First-principles data

Compound & Space group & Case & Theory & Remark & Net spin on the atom (in its Voronoi cell) [electrons] \\
\hline
4H-silicon carbide & #186 & substitutional F on the C site paired with substitutional vanadium on the Si site, 4H polytype, charge -1, spin 3/2, on the hexagonal site of Si and the quasi-cubic site of C, about Cs symmetry, nucleus: F with 1 Si at 1.62 Å and 1 V at 1.97 Å, part of the defect, 1.97 Å from the atom with the most spin & PBEsol on HSE06 geometries & - & 0.077 \\
HfO2 & Pca21 & Sr on Hf's site next to interstitial H, charge 0, spin 1/2, about C1 symmetry, nucleus: Hf with 7 O at 2.01 to 2.27 Å, 3.99 Å from the atom with the most spin & DD-PBE0 on HSE06 geometries & this charge is never the stable one; the electron may be partly the host's own & 0.009 \\